Simulation summary

compound	space group	system	functional	computed band gap [eV]
monoclinic InGaBP3	Cm	(010)-oriented surface, thickness t = 7.3 Å	HSE06	1.4
orthorhombic Ta-Pt-Ni compound TaPt2Ni	Pmmn	-	HSE06	0.0